Al2O3 on Al0.25Ga0.75N(0001), model's 6 Al atoms bonded to four O and one N in the amorphous Al2O3 in a stack by PBEsol on HSE06 geometries (remark: atoms' shifts narrowly missed their lab check; one small model of the interface; the glass has partly ordered; the frozen core made Al's shifts 12% off in test molecules; includes this model's interface dipole) => average Al 2p binding-energy shift in the initial-state approximation, referenced to the mean of the aluminum atoms inside the Al$_{0.25}$Ga$_{0.75}$N 0.79 eV, minimum Al 2p binding-energy shift in the initial-state approximation, referenced to the mean line inside the Al$_{0.25}$Ga$_{0.75}$N 0.56 eV, max ΔBE(Al 2p), initial state only, vs. the mean line inside the Al$_{0.25}$Ga$_{0.75}$N 1.18 eV
SiO2 on the polar faces of Al0.25Ga0.75N, model's 16 Al atoms bonded to four N in the Al0.25Ga0.75N in a stack by PBEsol on HSE06 geometries (remark: atoms' shifts narrowly missed their lab check; one small model of the interface; the frozen core made Al's shifts 12% off in test molecules) => average Al 2p binding-energy shift in the initial-state approximation, referenced to the mean of the aluminum atoms inside the Al$_{0.25}$Ga$_{0.75}$N 0.00 eV, minimum Al 2p binding-energy shift in the initial-state approximation, referenced to the mean line inside the Al$_{0.25}$Ga$_{0.75}$N -0.36 eV, max ΔBE(Al 2p), initial state only, vs. the mean line inside the Al$_{0.25}$Ga$_{0.75}$N 0.27 eV
amorphous Al2O3 between TiN(001) electrodes with 5.2 more O per nm², model's 7 Al atoms bonded to six O in the amorphous Al2O3 in a stack by PBEsol on r2SCAN geometries (remark: atoms' shifts narrowly missed their lab check; one small model of the interface; the stack has a lower, rebuilt form; the shift's zero is unsure by a few tenths of an eV; the frozen core made Al's shifts 12% off in test molecules) => mean initial-state ΔE$_B$(Al 2p) relative to the mean E$_B$ at 3–5.5 Å from the metal in amorphous Al$_2$O$_3$ -0.13 eV, lowest Al 2p binding energy shift in the initial-state approximation, relative to the average binding energy in amorphous Al$_2$O$_3$ at 3–5.5 Å from the metal -0.66 eV, maximum initial-state Al 2p core-level shift relative to the mean line in amorphous Al$_2$O$_3$ 3 to 5.5 Å from the metal 0.44 eV
amorphous Al$_2$O$_3$ film on amorphous InGaZnO$_4$, model's 8 Al atoms bonded to six O in the amorphous Al2O3 in a stack by PBEsol on HSE06 geometries (remark: atoms' shifts narrowly missed their lab check; one small model of the interface; the frozen core made Al's shifts 12% off in test molecules) => average initial-state Al 2p core-level shift relative to the mean binding energy inside the amorphous Al$_2$O$_3$ -0.11 eV, lowest initial-state shift ΔE$_B$ of the Al 2p level relative to its mean in the interior of the amorphous Al$_2$O$_3$ -0.95 eV, maximum initial-state Al 2p core-level shift relative to the mean line inside the amorphous Al$_2$O$_3$ 0.62 eV
amorphous Al2O3 on β-Ga2O3(-201), model's 27 Al atoms bonded to four O in the amorphous Al2O3 in a stack by PBEsol on HSE06 geometries (remark: atoms' shifts narrowly missed their lab check; one small model of the interface; the glass has partly ordered; the frozen core made Al's shifts 12% off in test molecules) => average initial-state Al 2p core-level shift relative to the mean binding energy inside the amorphous Al$_2$O$_3$ 0.10 eV, lowest initial-state shift ΔE$_B$ of the Al 2p level relative to its mean in the interior of the amorphous Al$_2$O$_3$ -0.46 eV, maximum initial-state Al 2p core-level shift relative to the mean line inside the amorphous Al$_2$O$_3$ 0.58 eV
Mo(110)–amorphous Al$_2$O$_3$–Mo(110) junction with O added at an areal density of 6.2 nm⁻², model's 34 Al atoms bonded to five O in the amorphous Al2O3 in a stack by PBEsol on r2SCAN geometries (remark: atoms' shifts narrowly missed their lab check; one small model of the interface; the stack has a lower, rebuilt form; the shift's zero is unsure by a few tenths of an eV; the frozen core made Al's shifts 12% off in test molecules) => mean initial-state ΔE$_B$(Al 2p) relative to the mean E$_B$ at 3–5.5 Å from the metal in amorphous Al$_2$O$_3$ 0.01 eV, lowest Al 2p binding energy shift in the initial-state approximation, relative to the average binding energy in amorphous Al$_2$O$_3$ at 3–5.5 Å from the metal -0.93 eV, maximum initial-state Al 2p core-level shift relative to the mean line in amorphous Al$_2$O$_3$ 3 to 5.5 Å from the metal 0.64 eV
GaN(0001) with an overlayer of Al$_2$O$_3$, model's 5 Al atoms bonded to four O and one N in the amorphous Al2O3 in a stack by PBEsol on HSE06 geometries (remark: atoms' shifts narrowly missed their lab check; one small model of the interface; the glass has partly ordered; the frozen core made Al's shifts 12% off in test molecules) => average initial-state Al 2p core-level shift relative to the mean binding energy inside the amorphous Al$_2$O$_3$ 0.36 eV, lowest initial-state shift ΔE$_B$ of the Al 2p level relative to its mean in the interior of the amorphous Al$_2$O$_3$ 0.10 eV, maximum initial-state Al 2p core-level shift relative to the mean line inside the amorphous Al$_2$O$_3$ 0.70 eV
orthorhombic HfO$_2$(100) slab supported on non-crystalline Al$_2$O$_3$, model's 6 Al atoms bonded to six O in the amorphous Al2O3 in a stack by PBEsol on HSE06 geometries (remark: atoms' shifts narrowly missed their lab check; one small model of the interface; the frozen core made Al's shifts 12% off in test molecules) => average initial-state Al 2p core-level shift relative to the mean binding energy inside the amorphous Al$_2$O$_3$ 0.24 eV, lowest initial-state shift ΔE$_B$ of the Al 2p level relative to its mean in the interior of the amorphous Al$_2$O$_3$ -0.36 eV, maximum initial-state Al 2p core-level shift relative to the mean line inside the amorphous Al$_2$O$_3$ 0.63 eV
amorphous Al2O3 on amorphous Si3N4, model's 3 Al atoms bonded to four O and one N in the amorphous Al2O3 in a stack by PBEsol on HSE06 geometries (remark: atoms' shifts narrowly missed their lab check; one small model of the interface; the frozen core made Al's shifts 12% off in test molecules) => average initial-state Al 2p core-level shift relative to the mean binding energy inside the amorphous Al$_2$O$_3$ -0.09 eV, lowest initial-state shift ΔE$_B$ of the Al 2p level relative to its mean in the interior of the amorphous Al$_2$O$_3$ -0.47 eV, maximum initial-state Al 2p core-level shift relative to the mean line inside the amorphous Al$_2$O$_3$ 0.57 eV
a-Al$_2$O$_3$/SnO(001), model's 24 Al atoms bonded to four O in the amorphous Al2O3 in a stack by PBEsol on HSE06+D3(BJ) geometries (remark: atoms' shifts narrowly missed their lab check; one small model of the interface; the frozen core made Al's shifts 12% off in test molecules) => average initial-state Al 2p core-level shift relative to the mean binding energy inside the amorphous Al$_2$O$_3$ -0.24 eV, lowest initial-state shift ΔE$_B$ of the Al 2p level relative to its mean in the interior of the amorphous Al$_2$O$_3$ -1.02 eV, maximum initial-state Al 2p core-level shift relative to the mean line inside the amorphous Al$_2$O$_3$ 0.27 eV
amorphous Al2O3 between Ru(0001) electrodes, model's 26 Al atoms bonded to five O in the amorphous Al2O3 in a stack by PBEsol on r2SCAN geometries (remark: atoms' shifts narrowly missed their lab check; one small model of the interface; the stack has a lower, rebuilt form; the shift's zero is unsure by a few tenths of an eV; the frozen core made Al's shifts 12% off in test molecules) => mean initial-state ΔE$_B$(Al 2p) relative to the mean E$_B$ at 3–5.5 Å from the metal in amorphous Al$_2$O$_3$ 0.04 eV, lowest Al 2p binding energy shift in the initial-state approximation, relative to the average binding energy in amorphous Al$_2$O$_3$ at 3–5.5 Å from the metal -0.51 eV, maximum initial-state Al 2p core-level shift relative to the mean line in amorphous Al$_2$O$_3$ 3 to 5.5 Å from the metal 0.68 eV
Al$_2$O$_3$-covered, arsenic-terminated GaAs(001), model's 18 Al atoms bonded to five O in the amorphous Al2O3 in a stack by PBEsol on HSE06 geometries (remark: atoms' shifts narrowly missed their lab check; one small model of the interface; the frozen core made Al's shifts 12% off in test molecules) => average initial-state Al 2p core-level shift relative to the mean binding energy inside the amorphous Al$_2$O$_3$ 0.12 eV, lowest initial-state shift ΔE$_B$ of the Al 2p level relative to its mean in the interior of the amorphous Al$_2$O$_3$ -0.19 eV, maximum initial-state Al 2p core-level shift relative to the mean line inside the amorphous Al$_2$O$_3$ 0.56 eV